When BaHgBiH [P4/nmm] is calculated with DFT-LDA, the bulk modulus K is 50 GPa.